r²SCAN gives HfZrRhIr [F-43m] (remark: elastically unstable) a density of 13.4 g/cm³.

r²SCAN predicts that ZrAl2Ge [I4/mmm] has a plasma frequency of 4.53 eV, a rms Fermi velocity of 5.86 ×10⁵ m/s, a resistivity times mean free path of 14.7 ×10⁻¹⁶ Ω m², a lowest plasma frequency of 4.16 eV, a highest plasma frequency of 5.18 eV and a resistivity times mean free path along best axis of 12.1 ×10⁻¹⁶ Ω m².